Formula	Symmetry	Case	Method	Result	observed
Ca$_{2}$Sb$_{2}$O$_{7}$	No. 227	-	r²SCAN	theoretical energy band gap 0.56 eV	Ca2Sb2O7 (Imma): band gap = 4.02 eV
SnFeNb	No. 216	double counting: fixed, kelvin: 600	r2SCAN+DMFT at 600 K with a fixed double counting, paramagnetic	theoretical paramagnetic-phase band gap from dynamical mean-field theory 0.0 eV; largest long-lived local moment along one axis in paramagnetic DMFT 1.00 μB; largest DMFT instantaneous on-site magnetic moment (z component) 1.90 μB	-